First-principles data

Calculations on Mg_Mn in TiTaMn4 [F-43m, No. 216] (1 out of 16) with PBEsol+DMFT (remark: doubtful: the result may owe much to the strain of another method's geometry) yield a max. long-lived d moment (PM state) of 1.060 μ_B and a maximum instantaneous local moment of a d shell of 2.321 μ_B.